Computed values

Formula  Space group  Method  Calculated energy gap [eV]  experimental value
2H-MoSe2  P63/mmc  rev-vdW-DF2  0.81  band gap = 1.1 eV (layer-type)
Zn3SeS2  Cc  HSE  2.99  -